First-principles data

We ran rev-vdW-DF2 on H(ads) on Rh(111) with an existing CH₃C coverage of 6.0 nm⁻² (slab cell with a surface area of 1.01 nm²) and found that its nearest-neighbour H_ads–Rh_surf distance is 1.85 Å.

When an iron-on-hafnium substitution in HfZrO₄ (space group Pc) (polar orthorhombic phase, Hf and Zr in alternate (001) planes, charge 0, spin 3, about C1 symmetry, nucleus: Fe with 6 O at 2.03 to 2.09 Å, part of the defect and with the most spin) is calculated with PBEsol on HSE06 geometries (remark: a lower, rearranged state exists; not a gapped ground state in this method), the ∫(ρ↑ − ρ↓) dV over the atom's Voronoi cell is 4.051 electrons.

We ran PBE0-D3(BJ)/SMD//B3LYP-D4 on the aqueous cleavage of the Ti-N bond of Ti(OOH)(OH)2-NHTi(OH)3 (a cluster model of titanium nitride in peroxide) by acid hydrolysis with H3O⁺ (3 further explicit waters, etchant at 1 mol/L, hydrolysis) (remark: this method missed its lab check; the change with temperature is unreliable; the metal has fewer neighbors than in many solids, so may react far more easily than its film; the metal may hold too few waters; ωB97M-V's barriers on metals are below measured ones; forms with a further bridge, which can be much lower, were left out) and found that its decadic logarithm of the Eyring–Polanyi rate per bond in s⁻¹ at 80 °C with etchant at 1 mol dm⁻³ is 7.6 and its decadic logarithm of the Eyring–Polanyi rate per bond in s⁻¹ at 160 °C with etchant at 1 mol dm⁻³ is 6.6.

When a 2-atom Pt cluster on Si(111), with one CH3 on each top Si atom (lowest form found, unreacted with the surface) is calculated with PBEsol (remark: the same calculation in r2SCAN+rVV10 missed its lab check; includes a reaction with the surface; rests on an intact structure that is metastable against reacting with the surface), the E_b/n relative to isolated adatoms (positive = attractive) is -1.91 eV and the E_(N−1) + E_1 − E_N (adsorbed clusters and isolated adatom) is -3.81 eV.

We ran RPBE on r2SCAN+rVV10 geometries on Ga on pristine free-standing 1L h-BN (single atom) (remark: the same calculation in r2SCAN+rVV10 missed its lab check) and found that its E_sheet + E_free atom − E_sheet+atom at the most stable site is -0.07 eV and its saddle-point energy for passing through, measured from the free-atom limit is 6.85 eV.

When the oxidation of the Si-Si linkage in SiH(SiH₃)(OH)-SiH₃ (a molecular model of silicon) in aqueous media with H₂O₂ as the oxidant (+3 explicit H2O, 1 M etchant, 1-step oxidation) is calculated with B3LYP-D4/C-PCM (remark: this method missed its lab check; a lower path may exist), the Gibbs free energy increase at 25 °C between the two points that define the ωB97M-V barrier is 100.6 kJ/mol.

When polar orthorhombic (Pca21) Hf0.5Zr0.5O2 with Lu on 6.25% of the cation sites and compensating vacancies on 1.56% of the O sites (stress-free, one quasi-random Hf15Zr15Lu2O63 cell, single domain, axis 1 the long one and 3 along the polarization as counted from fluorite) is calculated with HSE06 (remark: not checked against measurements), the 33 component of the piezoelectric strain tensor d is -1.4 pm/V, the 31 component of the piezoelectric strain tensor d is -3.2 pm/V, the 32 component of the piezoelectric strain tensor d is -2.0 pm/V, the 15 component of the piezoelectric strain tensor d is -3.2 pm/V, the 24 component of the piezoelectric strain tensor d is 6.5 pm/V and the clamped-film piezoelectric coefficient d33,f along c is -2.90 pm/V.

When N₂H₄* decomposition to NH₂NH* + H* over Ru(0001) in the presence of coadsorbed ethylcyclopentadienyl (EtCp) at 1.9 nm⁻² (slab cell with a surface area of 1.59 nm²) is calculated with optB88-vdW//rev-vdW-DF2 (remark: the same calculation in rev-vdW-DF2 missed its lab check on clean surfaces' barriers; any barrier to entering the layer is left out), the energy of the activated complex relative to the reactant in the gas phase is -0.25 eV.